DFT results

According to HSE06+D3, F6O18S8SnTe2 in #2 has a computed direct band gap of 2.17 eV, a density of 2.90 g/cc and an energy above the lowest-energy combination of other phases of 35 meV atom⁻¹.